First-principles data

| Crystal | Space group | Method | Remark | Energy of mixing from CsPbBr3 and RbPbBr3 in the Pm-3m structure [meV/atom] |
|---|---|---|---|---|
| Pb4RbCs3Br12 | Im-3m | PET-OMAD-S (machine-learned potential) | doubtful: the cell and its end members may not have kept one structure | -0.027 |